crystal & space group & system & functional & remark & density of states within about 0.4 eV of the Fermi level [states/eV per atom] \\
\hline
Pd2In3 & P-3m1 & Fe substituting for Pd, 1 in 12 & optB88-vdW & doubtful & 0.388 \\